| Crystal | Space group | Functional | Formation enthalpy [eV/atom] |
|---|---|---|---|
| YbAu2 | I4/mmm, tetragonal | r2SCAN meta-GGA | -0.82 |